Q: What does HSE06 + SOC give for electrons in the conduction band of monoclinic Ag$_{3}$SnP$_{7}$ [P2$_{1}$/m]?
A: The S at carrier concentration 1e+18 cm⁻³ and T = 300 K is -463 μV K⁻¹, the S at carrier concentration 1e+19 cm⁻³ and T = 300 K is -271 μV K⁻¹, the S at carrier concentration 1e+20 cm⁻³ and T = 300 K is -118 μV K⁻¹ and the S at carrier concentration 1e+21 cm⁻³ and T = 300 K is -31 μV K⁻¹.